Within PBEsol on HSE06 geometries, Mo on In's site next to interstitial F in bixbyite In2O3 in Ia-3 (charge +1, spin 1/2, on the In site with 6 O at a mean 2.19 Å, about C1 symmetry, nucleus: In with 6 O at 2.17 to 2.31 Å, 3.75 Å from the atom with the most spin) (remark: the isotropic part lacks core polarization) is found to have an isotropic ¹¹⁵In hyperfine coupling a of 158 MHz and an axial ¹¹⁵In hyperfine coupling b (A∥ = a + 2b) of 3.67 MHz.
W on In's site in InGaZnO4 in P2/m (Ga and Zn ordered in rows, charge +2, spin 1/2, on the In site with 6 O at a mean 2.19 Å, about Ci symmetry, nucleus: In with 6 O at 2.13 to 2.30 Å, 3.34 Å from the atom with the most spin, mean of 2 alike) was studied in PBEsol on HSE06 geometries (remark: sensitive to the k-mesh; the isotropic part lacks core polarization), where its isotropic ¹¹⁵In hyperfine coupling a equals 156 MHz and its axial ¹¹⁵In hyperfine coupling b (A∥ = a + 2b) equals 1.15 MHz.